Simulation summary

## BiGa<sub>2</sub>Sn<sub>2</sub> (No. 127)
r2SCAN+rVV10 results
colour CIELAB (L*): 94
colour CIELAB (a*): 1
colour CIELAB (b*): 1
colour CIELAB (C*): 2